Calculated properties

Calculations on In substituting for Zn in Mn3Pd4Zn (I4/mmm) (1 in 4) with DFT (PBEsol) yield a substitution energy of 0.14 eV.